First-principles data

[r2SCAN meta-GGA] IrAu₅ in No. 2: near-Fermi-level density of states (DOS, window half-width ≈ 0.4 eV) = 0.447 states/eV per atom, spin polarisation near the Fermi level = -10.33 %
[r2SCAN meta-GGA] Y6Ni3PtAg6 in P-6: near-Fermi-level density of states (DOS, window half-width ≈ 0.4 eV) = 0.588 states/eV per atom, Y₃Pt₂Ag₃–Y₃Ni₂Ag₃ mixing energy (P-62m endmembers as reference) = 2.669 meV/atom